DFT results

Formula; Space group; Method; Remark; Mean atomic volume [Å³/atom]
CdMnTe2; I-42d; DFT (LDA); not the ground state; 31.5
In2Al2P3Sb; Cmm2; PET-OMAD-S (machine-learned potential); -; 24.8